Calculated properties

MoSSe (P-3m1, trigonal), neutral vacant Se site, supercell size: 24 atoms / LDA / net spin magnetic moment per cell 0.000 μ_B / largest local magnetic moment (spin contribution) 0.000 μ_B
AgScS2 (R3m, rhombohedral), neutral vacant Sc site, supercell size: 28 atoms / MS2 (remark: doubtful: the moment doesn't fit the electron count, so bands are partly filled on this k-mesh) / net spin magnetic moment per cell 0.559 μ_B / largest local magnetic moment (spin contribution) 0.046 μ_B
Pb2ZrTiO6 (Amm2, orthorhombic), N substituting for O (next to 2 Zr), dopant: N, 16.7% / PW91 / net spin magnetic moment per cell 0.982 μ_B / largest local magnetic moment (spin contribution) 0.681 μ_B
Zn5SeTe4 (R3m, rhombohedral), Au substituting for Zn (site 1 of 5), 1/20 substitution / PBEsol (remark: doubtful: the moment doesn't fit the electron count, so bands are partly filled on this k-mesh) / net spin magnetic moment per cell 0.555 μ_B / largest local magnetic moment (spin contribution) 0.073 μ_B
zinc-blende GaSb (F-43m), neutral Ga vacancy, 32-atom cell / PBE+D3 / net spin magnetic moment per cell 0.950 μ_B / largest local magnetic moment (spin contribution) 0.109 μ_B
MgCd3Zn2Te6 (P3m1, trigonal), neutral vacant Zn site (site 2 of 2), supercell size: 36 atoms / PBEsol (remark: doubtful: the moment doesn't fit the electron count, so bands are partly filled on this k-mesh) / net spin magnetic moment per cell 1.552 μ_B / largest local magnetic moment (spin contribution) 0.159 μ_B
w-BN (P63mc), neutral N vacancy, 48-atom cell / optB86b-vdW / net spin magnetic moment per cell 1 μ_B / largest local magnetic moment (spin contribution) 0.354 μ_B
Na2TaNbO6 (C2, monoclinic), neutral Nb self-interstitial, supercell size: 30 atoms / r2SCAN / net spin magnetic moment per cell 1 μ_B / largest local magnetic moment (spin contribution) 0.693 μ_B
TiSiC2 (P3m1, trigonal), Ta substituting for Ti (site 1 of 2), 1/8 substitution / PBE0 (remark: doubtful) / net spin magnetic moment per cell 0.500 μ_B / largest local magnetic moment (spin contribution) 0.059 μ_B
K2TaNbO6 (P4/mmm, tetragonal), neutral vacant O site (next to 2 Ta), supercell size: 30 atoms / PBEsol (remark: doubtful: the moment doesn't fit the electron count, so bands are partly filled on this k-mesh) / net spin magnetic moment per cell 0.761 μ_B / largest local magnetic moment (spin contribution) 0.078 μ_B
BaSrTi2O6 (P4mm), neutral Ti vacancy (5-fold site), 30-atom cell / PBE (remark: doubtful: the moment doesn't fit the electron count, so bands are partly filled on this k-mesh) / net spin magnetic moment per cell 3.875 μ_B / largest local magnetic moment (spin contribution) 0.590 μ_B
BiFe2AlO6 (R3, rhombohedral), neutral Fe self-interstitial, supercell size: 40 atoms / PBE (remark: doubtful: the moment doesn't fit the electron count, so bands are partly filled on this k-mesh) / net spin magnetic moment per cell 2.435 μ_B / largest local magnetic moment (spin contribution) 3.717 μ_B
WMoSe2Te2 (P3m1, trigonal), neutral vacant Mo site, supercell size: 24 atoms / PBE+D3(BJ) (remark: doubtful: the moment doesn't fit the electron count, so bands are partly filled on this k-mesh) / net spin magnetic moment per cell 0.742 μ_B / largest local magnetic moment (spin contribution) 0.077 μ_B
In2AlAs3 (I-4m2), neutral Al interstitial, 30-atom cell / PBEsol (remark: doubtful) / net spin magnetic moment per cell 0.400 μ_B / largest local magnetic moment (spin contribution) 0.010 μ_B
Ga3P2As (P3m1), Fe substituting for Ga (next to 4 P), 1 in 12 / PBEsol (remark: doubtful: the moment doesn't fit the electron count, so bands are partly filled on this k-mesh) / net spin magnetic moment per cell 2.222 μ_B / largest local magnetic moment (spin contribution) 1.896 μ_B
rock-salt BaS, Br substituting for S, 1/16 substitution / PBE (remark: doubtful) / net spin magnetic moment per cell 0.000 μ_B / largest local magnetic moment (spin contribution) 0.000 μ_B